Computed values

formula, symmetry, case, method, remark, WF [eV]
V7Mo2, C2/m, "(100) surface, 9.0 Å film", AM05, -, 3.28
CoPd, -, "slab model of the (10-10) surface, ≈9-Å-thick layer, film plane {211} in the underlying cubic frame, outermost Pd exchanged for Pt", GGA-PBEsol, -, 5.12
Fe3B2 (101), No. 127, 6.3 Å thick layer, HSE, doubtful, 4.25
Cd2HgO3 (10-10), No. 166, 3.9 Å thick layer, LDA, -, 5.38